DFT results

compound & case & theory & remark & ⁷¹Ga quadrupolar coupling constant C_Q [MHz] & η$_Q$ \\
\hline
amorphous InGaZnO4 of low density (4.75 g/cm³) & Ga atom (neighbours O at 1.81, 1.85 and 1.87 Å; H at 1.60 Å; nearest metal Zn at 2.84 Å; 1.6 Å from the defect) at an O vacancy holding one H (charge -1; as H on metal; the missing O was bonded to 2 In and 1 Ga; nearest metals Ga at 1.8 Å, In at 2.2 Å, Zn at 2.7 Å, Ga at 3.0 Å and In at 3.2 Å) & LAK on r2SCAN geometries & such values missed their lab check; a learned potential made the glass; it may ionize in a larger cell; metals trap two of the electrons, and in HSE06 such forms are almost never as stable as charge +1 & -12.0 & 0.73 \\